BEEF-vdW gives a neutral F-site vacancy (V(F)) (site 6 of 6) in Ag3SbF12 (P-1) (32-atom supercell, referenced to the pure elements) (remark: doubtful: it includes the strain energy of another functional's geometry) a defect formation enthalpy ΔHf of 2.91 eV.

DFT-PBEsol predicts that a neutral Si-site vacancy (V(Si)) in CaIr2Si (I4_1/amd) (32-atom supercell, referenced to the pure elements) has a defect formation enthalpy ΔHf of 4.11 eV.

AM05 gives a neutral In-site vacancy (V(In)) in InAlO2 (R-3m) (28-atom supercell, referenced to the pure elements) (remark: doubtful: it includes the strain energy of another functional's geometry) a defect formation enthalpy ΔHf of 2.58 eV.

DFT-r2SCAN predicts that a neutral Au-site vacancy (V(Au)) in Co3AuN (Pm-3m) (35-atom supercell, referenced to the pure elements) has a defect formation enthalpy ΔHf of 1.12 eV.

DFT-HSE06 predicts that a neutral As-on-Al antisite in CaAl2As2 (R-3m) (65-atom cell, from the pure elements) (remark: doubtful: it includes the strain energy of another functional's geometry) has a defect formation enthalpy ΔHf of 2.13 eV.

GAM predicts that a neutral B-on-S antisite (site 1 of 3) in Ag2SbBS4 (Pmn21) (32-atom cell, from the pure elements) (remark: doubtful: it includes the strain energy of another functional's geometry) has a defect formation enthalpy ΔHf of 3.45 eV.

DFT-PBEsol predicts that a neutral Y-site vacancy (V(Y)) (site 2 of 2) in Y3Cu4Si2 (C2/m) (27-atom supercell, referenced to the pure elements) has a defect formation enthalpy ΔHf of 4.05 eV.

DFT-PBEsol predicts that a neutral In vacancy (site 2 of 4) in In7AsSb6 (I-4m2) (28-atom cell, from the pure elements) has a defect formation enthalpy ΔHf of 2.28 eV.

MACE-MPA-0 (machine-learned potential) gives a neutral Se self-interstitial (Se(i)) in Li4SSe (P4/mmm) (48-atom supercell, referenced to the pure elements) a defect formation enthalpy ΔHf of 1.60 eV.

r²SCAN+D3(BJ) gives a neutral Ga-site vacancy (V(Ga)) in Ta5GaB2 (Fmmm) (32-atom supercell, referenced to the pure elements) a defect formation enthalpy ΔHf of 4.45 eV.

rev-vdW-DF2 predicts that a neutral N interstitial defect (N(i)) in Ta8Mo (I4/mmm) (27-atom supercell, referenced to the pure elements) (remark: doubtful: it includes the strain energy of another functional's geometry) has a defect formation enthalpy ΔHf of -2.92 eV.

DFT-PBEsol predicts that a neutral Ir-site vacancy (V(Ir)) in TiIrPt2 (P4/mmm) (32-atom supercell, referenced to the pure elements) has a defect formation enthalpy ΔHf of 1.81 eV.

DFT (LDA) predicts that a neutral Ga self-interstitial (Ga(i)) in ZnGa6SnN8 (Pm) (32-atom supercell, referenced to the pure elements) (remark: doubtful: it includes the strain energy of another functional's geometry) has a defect formation enthalpy ΔHf of 5.70 eV.

DFT (LDA) predicts that a neutral In vacancy in Ca3Mg3In2 (P-62m) (24-atom cell, from the pure elements) (remark: doubtful: it includes the strain energy of another functional's geometry) has a defect formation enthalpy ΔHf of 1.63 eV.

DFT-HSE06 predicts that a neutral O interstitial defect (O(i)) in VMo5Ge2 (P-4m2) (32-atom supercell, referenced to the pure elements) (remark: doubtful: it includes the strain energy of another functional's geometry) has a defect formation enthalpy ΔHf of 1.03 eV.

rVV10 gives a neutral As-on-Bi antisite defect (As(Bi)) in SrBiAs (Cmcm) (30-atom supercell, referenced to the pure elements) (remark: doubtful: it includes the strain energy of another functional's geometry) a defect formation enthalpy ΔHf of -0.16 eV.

DFT-r2SCAN gives a neutral N interstitial in Y9Al3N2 (P-3m1) (28-atom cell, from the pure elements) a defect formation enthalpy ΔHf of -4.98 eV.

r²SCAN-L gives a neutral Cd-site vacancy (V(Cd)) (site 2 of 3) in Cd3Hg2ZnS6 (P3m1) (48-atom supercell, referenced to the pure elements) (remark: doubtful: it includes the strain energy of another functional's geometry) a defect formation enthalpy ΔHf of 3.71 eV.

MS-PBEl predicts that a neutral Sb-site vacancy (V(Sb)) (site 1 of 2) in Ga7P3As2Sb2 (P1) (28-atom supercell, referenced to the pure elements) (remark: doubtful: it includes the strain energy of another functional's geometry) has a defect formation enthalpy ΔHf of 2.68 eV.

DFT (LDA) predicts that a neutral Au-on-Rh antisite defect (Au(Rh)) in RhAu2Bi4 (C2/m) (28-atom supercell, referenced to the pure elements) (remark: doubtful: it includes the strain energy of another functional's geometry) has a defect formation enthalpy ΔHf of 0.31 eV.

PET-OMat-S (machine-learned potential) gives a neutral Fe-on-Al antisite defect (Fe(Al)) in Fe4CoAl (P4/mmm) (24-atom supercell, referenced to the pure elements) a defect formation enthalpy ΔHf of 0.47 eV.

DFT-PBEsol predicts that a neutral Be vacancy (site 1 of 2) in Mg2BeCdS4 (R3m) (64-atom cell, from the pure elements) has a defect formation enthalpy ΔHf of 3.84 eV.

AM05 gives a neutral B interstitial in NiSb2 (Pa-3) (24-atom cell, Ni-rich) (remark: doubtful: it includes the strain energy of another functional's geometry) a defect formation enthalpy ΔHf of 1.49 eV.

DFT-r2SCAN gives a neutral O interstitial defect (O(i)) in Hf3Cu2Zn9 (C2/m) (28-atom supercell, referenced to the pure elements) (remark: doubtful) a defect formation enthalpy ΔHf of -3.22 eV.